Calculated properties

EAM (force field) predicts that MoAg(010) surface (space group P21/m) (6.1 Å slab) (remark: doubtful) has a surface energy of 1.54 J/m².

optB88-vdW predicts that the (001) surface of frohbergite (iron ditelluride) (7.7 Å slab) (remark: doubtful: it includes the strain energy of another functional's geometry) has a surface energy of 1.12 J/m².

PET-OMAD-S (machine-learned potential) gives the (11-20) surface of In3GaN4 (space group R3m) (8.6 Å film) a surface energy of 1.38 J/m².

DFT-PBEsol predicts that ordered Ga0.5Al0.5N(100) surface (space group Pmn21) (4.7 Å slab) has a surface energy of 2.24 J/m².

PET-OMat-S (machine-learned potential) gives the (11-20) surface of NbS (niobium monosulfide) (space group P-6m2) (4.9 Å slab) a surface energy of 0.99 J/m².

DFT (LDA) gives ordered CdS0.5Se0.5(11-20) surface (space group P3m1) (8.4 Å slab) a surface energy of 0.42 J/m².

DFT-PBEsol predicts that the (110) surface of FePt2Ni (space group Pmmm) (8.6 Å film) has a surface energy of 2.02 J/m².

DFT-PBEsol gives the (11-20) surface of In3NAsSb (space group P3m1) (4.2 Å film) (remark: doubtful: it includes the strain energy of another functional's geometry) a surface energy of 0.23 J/m².

DFT (r2SCAN) gives Ru2PtNi(110) surface (space group P4mm) (5.7 Å slab) (remark: doubtful: it includes the strain energy of another functional's geometry) a surface energy of 2.71 J/m².

rev-vdW-DF2 predicts that Nb2MoCN2(11-20) surface (space group P-6m2) (7.4 Å slab) (remark: doubtful: it includes the strain energy of another functional's geometry) has a surface energy of 2.99 J/m².

WC gives the (110) surface of NbC (niobium carbide) (space group F-43m) (10.2 Å slab) (remark: doubtful: it includes the strain energy of another functional's geometry) a surface energy of 2.20 J/m². Experimentally, NbC (Fm-3m) has a mean surface energy of 2.35 J/m².

DFT (LDA) gives wurtzite indium antimonide(11-20) surface (9.4 Å slab) (remark: doubtful: it includes the strain energy of another functional's geometry) a surface energy of 0.45 J/m².

DFT-PBE gives ordered Hf0.75Zr0.25N(11-20) surface (space group R-3m) (8.0 Å slab) a surface energy of 2.66 J/m².

PW91 gives MnFe3(11-20) surface (space group P-6m2) (7.3 Å slab) (remark: doubtful: it includes the strain energy of another functional's geometry) a surface energy of 3.92 J/m².

MS2 predicts that monoclinic sodium hydroxide(010) surface (10.1 Å slab) (remark: doubtful: it includes the strain energy of another functional's geometry) has a surface energy of 0.46 J/m².

PET-OMat-S (machine-learned potential) predicts that the (001) surface of orthorhombic NiGe (space group Pnma) (11.5 Å film) has a surface energy of 1.24 J/m².

MACE-MPA-0 (machine-learned potential) gives the (010) surface of SiO2 (silica) (space group Cc) (4.3 Å slab) a surface energy of 0.57 J/m². Measurements on SiO2 (phase not stated) find a mean surface energy of 0.3 J/m².

DFT-PBEsol gives ordered W0.5Mo0.5Si2(010) surface (space group Cmmm) (15.7 Å slab) a surface energy of 2.72 J/m².

PET-MAD-S 1.6 (machine-learned potential) predicts that the (10-10) surface of Li2SnF6 (lithium hexafluorostannate) (space group P-31m) (8.7 Å slab) has a surface energy of 0.38 J/m².

DFT-PBEsol predicts that the (010) surface of BaZnF4 (space group Cmc21) (14.6 Å film) has a surface energy of 0.29 J/m².

DFT (LDA) gives the (11-20) surface of GaAlNAs (space group P3m1) (7.0 Å film) (remark: doubtful: it includes the strain energy of another functional's geometry) a surface energy of 0.27 J/m².

LDA (VWN) predicts that epsilon-hafnium dihydride(100) surface (6.9 Å slab) (remark: doubtful: it includes the strain energy of another functional's geometry) has a surface energy of 2.22 J/m².

DFT-PBE predicts that MnP-type zirconium monotelluride(001) surface (14.1 Å slab) has a surface energy of 1.03 J/m².

r2SCAN+SOC gives Mo3Ag2(100) surface (space group C2/m) (6.8 Å slab) (remark: doubtful: it includes the strain energy of another functional's geometry) a surface energy of 2.87 J/m².